Calculated properties

compound; symmetry; method; density of states within about 0.4 eV of the Fermi level [states/eV per atom]
HfTaSi2C4; No. 156; LDA (VWN); 0.257